Compound & Space group & System & Method & Remark & E$_{surf}$ [J m⁻²] \\
\hline
Ge7Si9 & P1 & (1-31) surface & DFT-r2SCAN & may be polar & 1.4 \\
CdIn4As4Se & R3m & (11-26) surface & r²SCAN+rVV10 & - & 0.8 \\
cubic Nb$_{3}$Ir$_{4}$Al$_{2}$Sb$_{3}$ & #215 & (110) slab & r²SCAN+rVV10 & - & 2.4 \\
cubic Ti$_{2}$B & #225 & (111) slab & DFT-r2SCAN & - & 2.0 \\
rhombohedral La$_{5}$Zn$_{3}$P$_{3}$O$_{5}$Br$_{2}$ & #166 & (0001) slab & r²SCAN+rVV10 & - & 0.1 \\
PbCdBr4 & I41/a & (103) surface & r²SCAN+rVV10 & - & 0.3 \\
monoclinic Tl$_{7}$ReP$_{8}$O$_{16}$F$_{16}$ & #12 & (221) slab & r²SCAN+rVV10 & perhaps lowered by a distortion & 0.3 \\
monoclinic MgGa$_{2}$I$_{8}$ & #12 & (11$\bar{1}$) slab & r²SCAN+rVV10 & - & 0.2 \\
hexagonal LaTa$_{3}$W$_{3}$MoS$_{14}$ & #174 & (0001) slab & r²SCAN+rVV10 & - & 0.6 \\
rhombohedral Ca$_{4}$Al$_{6}$O$_{12}$(O$_{2}$) & #160 & (11$\bar{2}$3) slab & DFT-r2SCAN & may be polar & 1.5 \\
monoclinic TiSi$_{2}$O$_{6}$ & #15 & (100) slab & DFT-r2SCAN & perhaps lowered by a distortion & 1.4 \\
tetragonal CuGaAlO$_{4}$ & #91 & (001) slab & r²SCAN+U & - & 1.4 \\
triclinic TeSe & #1 & (100) slab & r²SCAN+rVV10 & - & 0.2 \\
cubic CsAu$_{4}$Sb$_{12}$ & #204 & (110) slab & DFT-r2SCAN & - & 0.3 \\
triclinic K$_{5}$NaLiAl$_{3}$Ge$_{2}$O$_{12}$ & #1 & (01$\bar{1}$) slab & DFT-r2SCAN & perhaps lowered by a distortion & 0.9 \\
tetragonal Mg$_{5}$Ag$_{9}$ & #123 & (111) slab & DFT-r2SCAN & - & 1.0 \\
marcasite-type RuAs2 & Pnnm & (010) surface & DFT-r2SCAN & - & 1.4 \\
LaHf6N9 & P-31m & (0001) surface & DFT-PBEsol & - & 0.9 \\
A15 Mo3Ga & Pm-3n & (110) surface & DFT-r2SCAN & - & 2.9 \\
hexagonal Cd(SH)Br & #186 & (0001) slab & r²SCAN+rVV10 & - & 0.3 \\
orthorhombic LaNi$_{2}$As$_{2}$ & #62 & (100) slab, spin-unpolarized & DFT-r2SCAN & - & 1.0 \\
rhombohedral CaSmAlSiO$_{6}$ & #146 & (11$\bar{2}$0) slab & DFT-r2SCAN & - & 1.6 \\
ZrP2 & C2/m & (20-1) surface & DFT-r2SCAN & - & 1.1 \\
cubic Zn$_{5}$I$_{2}$O$_{12}$ & #201 & (211) slab & DFT-r2SCAN & may be polar & 1.1 \\